Simulation summary

Q: What does DFT-r2SCAN give for cubic Au₄MgIn₇ [Fd3̄m, #227] (far configuration)?
A: The closest separation of the Mg atom pair is 5.657 angstrom.